According to r2SCAN+rVV10, the ligand transfer F* + GaCl3 → Cl* + GaFCl2, which hands Cl to a top Zr atom (originally bonded to 6 F) on β-ZrF4(100) (1.54 nm² cell) has a length of the newly formed Cl-Zr bond in the product of 2.32 Å.